Within DFT (r2SCAN), tetragonal titanium niobium boride TiNbB4 in I-4m2, #119 is found to have a bulk modulus K of 285 GPa.
cubic intermetallic ZrCuAgIn in F-43m, #216 was studied in DFT (r2SCAN), where its small-sphere absorption in water over the 400–700 nm range equals 14 μm²/μm³ and its small-sphere absorption in water over the 700–1350 nm range equals 6.7 μm²/μm³.
Within DFT (r2SCAN), orthorhombic intermetallic Ti6Fe5 in Immm, #71 is found to have a plasma frequency ωp of 4.25 eV, a Fermi-surface rms average of vF of 4.93 ×10⁵ m/s, a figure of merit ρ0λ of 13.8 ×10⁻¹⁶ Ω m², a plasma frequency along the direction where it is lowest of 3.99 eV, a maximum Drude plasma frequency of 4.64 eV and a ρλ product along the best axis of 11.0 ×10⁻¹⁶ Ω m².
Within DFT (r2SCAN), tetragonal LaPd2GeSi in I4mm, #107 is found to have an interband part of Im ε(ω) at a photon energy of 0.5 eV of 46, an interband part of Im ε(ω) at a photon energy of 0.75 eV of 35, an interband part of Im ε(ω) at a photon energy of 1 eV of 23, an interband part of Im ε(ω) at a photon energy of 1.25 eV of 15, an interband part of Im ε(ω) at a photon energy of 1.5 eV of 12 and an interband part of Im ε(ω) at a photon energy of 2 eV of 7.3.
Within DFT (r2SCAN), Ag6InGa in R-3 is found to have a bulk resistivity times mean free path along the axis where the product is largest of 15.0 ×10⁻¹⁶ Ω m².
Within r2SCAN+U shifted to the HSE06 gap, vanadomalayaite (CaVSiO5) is found to have a calculated E_onset − Eg of 0.27 eV, an optical absorption edge at 10 μm⁻¹ (direct transitions only) of 4.12 eV, an α_direct at λ = 589 nm of 0.00 per μm and a photovoltaic efficiency limit of a 0.5 μm film from direct optical transitions of 7.8 %.
Ba2CaIrO6 in Fm-3m was studied in DFT (r2SCAN), where its electron effective mass mn* (density of states) equals 1.3 m0, its conduction band effective density of states Nc at room temperature equals 3.5e+19 cm^-3, its energy distance to the next-lowest conduction band with the same spin orientation equals 0.49 eV, its mh* equals 2.6 m0, its density-of-states mass md* for holes equals 3.3 m0 and its Nv at room temperature equals 1.5e+20 cm^-3.
Within r2SCAN + spin-orbit coupling, monoclinic strontium magnesium tin nitride SrMg3SnN4 in Cm, #8 is found to have a spin splitting ΔEVB of 0.00 meV, a spin splitting of the conduction band of 0.00 meV and a conduction band spin splitting parameter αc of 0.05 eV Å.
HfP2O7 in Pa-3 was studied in r2SCAN + spin-orbit coupling, where its spin splitting ΔEVB equals 0.00 meV, its valence-band linear Rashba/Dresselhaus spin-splitting coefficient equals 0.00 eV Å, its conduction-band spin-orbit splitting ΔSO equals 0.028 eV, its spin splitting of the conduction band equals 0.00 meV and its conduction band spin splitting parameter αc equals 0.00 eV Å.
cubic intermetallic La4MgNi in F-43m, #216 was studied in DFT (r2SCAN), where its small-sphere absorption in water over the 400–700 nm range equals 18 μm²/μm³ and its small-sphere absorption in water over the 700–1350 nm range equals 3.7 μm²/μm³.
triclinic mercury molybdenum chloride HgMoCl5 in P-1, #2 was studied in r2SCAN+U+rVV10, where its Hg 5d orbital occupancy per atom equals 9.9, its barycentre of the filled part of the Hg 5d band referenced to the valence band edge Ev equals -5.31 eV, its Mo 4d orbital occupancy per atom equals 4.5, its barycentre of the filled part of the Mo 4d band referenced to the valence band edge Ev equals -2.73 eV, its Cl 3p orbital occupancy per atom equals 5.4 and its barycentre of the filled part of the Cl 3p band referenced to the valence band edge Ev equals -2.10 eV.
cubic indium iridium telluride InIr4Te8 in F-43m, #216 was studied in r2SCAN+rVV10, where its average QTAIM charge of In equals 0.66 e, its average QTAIM charge of Ir equals -0.36 e and its average QTAIM charge of Te equals 0.10 e.
Within DFT (r2SCAN), monoclinic Gd5O4(SeO3)2Br3 in C2/m, #12 is found to have an electron effective mass mn* (density of states) of 4.6 m0, a conduction band effective density of states Nc at room temperature of 2.5e+20 cm^-3, an energy distance to the next-lowest conduction band with the same spin orientation of 0.10 eV, a mh* of 6.8 m0, a density-of-states mass md* for holes of 7.6 m0 and a Nv at room temperature of 5.3e+20 cm^-3.
orthorhombic intermetallic Sc3NiZn2 in Cmmm, #65 was studied in DFT (r2SCAN), where its volume equals 17.4 Å³ per atom.
Within DFT (r2SCAN), tetragonal intermetallic SrMg2PtAu in I4mm, #107 is found to have a Re(ε) at 633 nm of -8.5 and an imaginary part of the relative permittivity at 633 nm of 14.
trigonal thallium lead vanadium bromide TlPbVBr6 in P312, #149 was studied in hybrid DFT (HSE06), where its maximum absolute local magnetic moment on V (atomic-sphere integration) equals 1.85 Bohr magnetons.
Within hybrid DFT (HSE06), monoclinic radium strontium arsenide RaSrAs6 in Cm, #8 is found to have a calculated band-gap energy of 0.08 eV.
triclinic C7H11N3O3 in P-1, #2 was studied in hybrid DFT (HSE06), where its calculated min. direct gap equals 3.64 eV and its calculated Eg^SOC equals 3.64 eV.
Within r2SCAN+rVV10, Sb-121 Moessbauer spectrometry of monoclinic C5H7Cl4N2Sb in P21/c, #14 is found to have an isomer shift at Sb nuclei (InSb standard) of -7.49 mm/s, a nuclear quadrupole coupling constant of antimony of 8.78 mm/s, a Vzz(Sb) of -20.0 ×10²¹ V/m² and an asymmetry parameter of the electric field gradient at Sb of 0.27.
monoclinic Sc2OCl3 in C2/m, #12 was studied in r2SCAN+rVV10, where its average QTAIM charge of Sc equals 1.85 e, its average QTAIM charge of O equals -1.44 e and its average QTAIM charge of Cl equals -0.74 e.
Within DFT (r2SCAN), orthorhombic intermetallic Ir3Ga in Imm2, #44 is found to have a L* (CIELAB colour) of 82, a CIE a* of 2, a colour coordinate b* of -1 and a CIE 1976 a,b chroma of 2.
Within r2SCAN+U+rVV10, trigonal rubidium silver cobalt chloride Rb3Ag2CoCl9 in P-3m1, #164 is found to have a formation enthalpy of -1.37 eV per atom.
Ca2AmSbO6 in Pc was studied in r2SCAN shifted to the HSE06 gap, where its optical absorption edge at 1 μm⁻¹ (direct transitions only) equals 3.34 eV, its calculated E_onset − Eg equals 0.06 eV, its optical absorption edge at 10 μm⁻¹ (direct transitions only) equals 3.40 eV, its α_direct at λ = 589 nm equals 0.00 per μm and its photovoltaic efficiency limit of a 0.5 μm film from direct optical transitions equals 1.6 %.
Within DFT (r2SCAN), cubic intermetallic Sr2Ca6Ru in Fm-3m, #225 is found to have a formation enthalpy of 0.04 eV per atom.